Simulation summary

Crystal; Case; Functional; Remark; Defect transition level (+3/+2) above EV of GaAs [eV]; EC − Et (+3/+2, GaAs) [eV]; Fermi level above the amorphous HfO2 VBM at which charge states +3 and +2 have equal formation energy [eV]; Conduction band minimum of amorphous HfO2 minus the (+3/+2) charge transition level [eV]; Defect transition level (+1/0) above EV of GaAs [eV]; EC − Et (+1/0, GaAs) [eV]
V_Ga near the HfO2/GaAs(110) interface; 7.1 Å into the GaAs from interface 2, the lower (110) face of GaAs against HfO2, at a site bonded to 4 As; HSE06; "one site in one model; a metastable level; the defect moves or rebonds away from this site; this method missed its lab check"; 0.33; 0.92; 3.52; 2.03; 0.83; 0.41